{"formula": "KPb2MoF8", "sg": "P2/m", "xc": "r²SCAN+U shifted to the HSE06 gap", "n (λ = 589 nm, E at 34° to a)": 1.74, "refractive index at 40° from [001] at a wavelength of 589 nm": 1.77, "n (E ∥ b, λ = 589 nm)": 1.78}
{"formula": "Rb2CaCrCl6", "sg": "I4/mmm", "xc": "r²SCAN+U+rVV10 shifted to the HSE06 gap", "ordinary index n_o at 589 nm (E ⊥ c)": 1.68, "RI at 589 nm (along c)": 1.66}
{"formula": "FrTl3Cl4", "sg": "Cmmm", "xc": "r²SCAN+rVV10 shifted to the HSE06 gap", "refractive index along the a axis at 589 nm": 2.00, "n (E ∥ b, λ = 589 nm)": 2.01, "RI at 589 nm (along c)": 2.01}
{"formula": "C14H24O2", "sg": "P21", "xc": "r²SCAN+rVV10 shifted to the HSE06 gap", "n (E ∥ b, λ = 589 nm)": 1.62, "refractive index at 3° from [001] at a wavelength of 589 nm": 1.63, "index of refraction at 589 nm approximately perpendicular to the bc-plane": 1.65}
{"formula": "Na4CeAc3S8", "sg": "R-3m", "xc": "r²SCAN+rVV10 shifted to the HSE06 gap", "ordinary index n_o at 589 nm (E ⊥ c)": 2.10, "RI at 589 nm (along c)": 2.01}
{"formula": "K2Y4Sn2S11", "sg": "P4/ncc", "xc": "r²SCAN+rVV10 shifted to the HSE06 gap", "ordinary index n_o at 589 nm (E ⊥ c)": 2.37, "RI at 589 nm (along c)": 2.40}
{"formula": "BiCuHfS4", "sg": "Imma", "xc": "r²SCAN shifted to the HSE06 gap", "refractive index along the a axis at 589 nm": 3.73, "n (E ∥ b, λ = 589 nm)": 3.33, "RI at 589 nm (along c)": 3.64}
{"formula": "AcHgH2F8", "sg": "P-1", "xc": "r²SCAN shifted to the HSE06 gap", "n(589 nm) at 56° from the b axis": 1.77, "refractive index at 28° from [001] at a wavelength of 589 nm": 2.00, "n (λ = 589 nm, E at 27° to a)": 2.29}